amorphous InGaZnO4, Ga atom (bonded to 5 O at 1.81 to 2.05 Å), defect-free, quenched sample 3
functional: r2SCAN
remark: such values missed their lab check; a learned potential made the glass
C_Q (e²qQ/h) of ⁷¹Ga: 17.8 MHz
quadrupole asymmetry parameter η: 0.40